First-principles data

crystal	space group	method	remark	ΔE_mix vs. I4/mmm SrAg2Te2 and I4/mmm SrCu2Te2 [meV atom⁻¹]
AgCuSrTe2	I-4m2, #119	WC	doubtful: it includes the strain energy of another functional's geometry	32.91